Calculated properties

r²SCAN ΔSCF gives an oxygen–silicon divacancy (V_O–V_Si) in low quartz (SiO2) (charge 0, atom: O with 1 O at 1.49 Å and 1 Si at 1.70 Å, 1.3 Å from the defect) (remark: such values missed their lab check; the pair came apart as it relaxed) an O 1s initial-state CLS vs. defect-free bulk of 1.64 eV.